tetragonal In₈Sr in #139, (100) surface, 14.7 Å slab; DFT (PBEsol); surface formation energy: 0.5 J/m²
hexagonal SnRhLa in #189, (10-10) surface, 19.3 Å slab; DFT (PBEsol); surface formation energy: 1.2 J/m²
monoclinic Al₃Ag₄ in #8, (010) surface, 7.4 Å slab; DFT (r2SCAN); surface formation energy: 1.0 J/m²
TaIr in P4/mmm, (110) surface, 6.0 Å film; DFT (r2SCAN); surface formation energy: 3.2 J/m²
orthorhombic NbTaGe in #62, (001) surface, 8.4 Å slab; DFT (r2SCAN); surface formation energy: 2.3 J/m²
rhombohedral Au₃Sb₂ in #166, (11-20) surface, 7.9 Å slab; hybrid DFT (HSE06) (remark: doubtful: it includes the strain energy of another functional's geometry); surface formation energy: 0.6 J/m²
tetragonal MoTi₄N₄ in #87, (100) surface, 9.9 Å slab; HISS (remark: doubtful: it includes the strain energy of another functional's geometry); surface formation energy: 2.6 J/m²
monoclinic Al₂InAs₃ in #9, (010) surface, 12.3 Å slab; SOGGA (remark: doubtful: it includes the strain energy of another functional's geometry); surface formation energy: 0.7 J/m²
orthorhombic Au₂GeSb in #59, (001) surface, 14.8 Å slab; DFT (PBEsol); surface formation energy: 0.4 J/m²
tetragonal Sn₃RuLa in #107, (100) surface, 7.1 Å slab; DFT (r2SCAN); surface formation energy: 1.0 J/m²
tetragonal CoLaSb₂ in #129, (100) surface, 10.9 Å slab; hybrid DFT (HSE06) (remark: doubtful: it includes the strain energy of another functional's geometry); surface formation energy: 0.9 J/m²
hexagonal AlCrTi₄C₂ in #187, (11-20) surface, 6.0 Å slab; MACE-MPA-0 (machine-learned potential); surface formation energy: 2.1 J/m²
SrAu2AgAl2 in P-3m1, (11-20) surface, 8.8 Å film; hybrid DFT (HSE06) (remark: doubtful: it includes the strain energy of another functional's geometry); surface formation energy: 0.9 J/m²
tetragonal In₄ZnPd in #123, (101) surface, 14.8 Å slab; hybrid DFT (HSE06) (remark: doubtful: it includes the strain energy of another functional's geometry); surface formation energy: 0.7 J/m²
trigonal NiPd in #156, (11-20) surface, 5.3 Å slab; DFT (r2SCAN); surface formation energy: 1.8 J/m²
cubic Ru in #225, (110) surface, 4.0 Å slab; SevenNet-l3i5 (machine-learned potential); surface formation energy: 3.1 J/m²
CuAlSSe in Cc, (010) surface, 7.6 Å film; DFT (r2SCAN); surface formation energy: 0.6 J/m²
YMoN3 in Ama2, (100) surface, 3.7 Å film; PET-OMAD-S (machine-learned potential); surface formation energy: 1.1 J/m²
ZrIrCoZn in F-43m, (110) surface, 8.7 Å film; DFT (PBEsol); surface formation energy: 2.1 J/m²
BiInS3 in Pnma, (001) surface, 19.5 Å film; SG4 (remark: doubtful: it includes the strain energy of another functional's geometry); surface formation energy: 0.1 J/m²
orthorhombic ordered TiNiGe₀.₅Si₀.₅ in #26, (110) surface, 9.7 Å slab; DFT (r2SCAN); surface formation energy: 2.7 J/m²
orthorhombic SnGe₂Se₂Te in #36, (010) surface, 9.1 Å slab; PET-OMat-S (machine-learned potential); surface formation energy: 0.1 J/m²
TiNbWAl in P4mm, (110) surface, 11.5 Å film; r2SCAN+D3(BJ)-ATM; surface formation energy: 2.6 J/m²
orthorhombic Mo₂C in #58, (010) surface, 10.4 Å slab; hybrid DFT (HSE06) (remark: doubtful: it includes the strain energy of another functional's geometry); surface formation energy: 3.2 J/m²